Simulation summary

Task: estimate the r2SCAN result for a Ga atom (bonded to 4 O and 1 H; to 4 O without the defect; 2.07 Å from the defect) at interstitial H (charge -1; as H on metal; nearest metals Ga at 1.6 Å, Ga at 2.1 Å, Zn at 3.3 Å, In at 3.3 Å and Ga at 3.3 Å) in amorphous InGaZnO$_4$ (a-InGaZnO$_4$) (remark: such values missed their lab check; a learned potential made the glass; usually not the lowest form at this charge).
Answer: quadrupole coupling C_Q of ⁷¹Ga 19.7 MHz and field-gradient asymmetry η 0.42